Computed values

1. gas-phase insertion reaction of SiF2 with AlCl3 giving Al(SiClF2)Cl2: ωB97X-D3(BJ) d(Al-Cl) for the reacting bond of reactant 1 2.07 Å, Mayer bond order of the first reactant's reacting aluminum–chlorine bond 1.27, atomic charge of Al in the first reactant from Hirshfeld population analysis 0.54 e
2. intermediate species in the vapor-phase ligand exchange of ZnCl2 with Al(CH3)3 producing Zn(CH3)Cl and Al(CH3)2Cl, singlet state, after bond formation but before bond cleavage: ωB97X-D3(BJ) Al-Cl bond distance (bond that forms during the reaction) 2.29 Å, Mayer bond order of the Al–Cl bond formed in the reaction 0.55